Calculated properties

1. elementary step cyclo[CH(O)CHCHCH2CHCH]* + O* -> cyclo[CH(O)CHCHCHCHCH]* + OH* on the Rh(100) surface: optB88-vdW//rev-vdW-DF2 (remark: the same calculation in rev-vdW-DF2 missed its lab check) activation energy relative to the separately adsorbed reactants 1.00 eV
2. the reaction Ru(C2H5)Cp(CO)2* + O* → Ru(C2H4)Cp(CO)2* + OH* on Ru(10-11): optB88-vdW//rev-vdW-DF2 (remark: the same calculation in rev-vdW-DF2 missed its lab check; the barrier may be far too high, as the path may not begin at the reactant's lowest pose; only an estimate, as no saddle converged; further bonds break past the saddle) activation energy relative to the separately adsorbed reactants 1.24 eV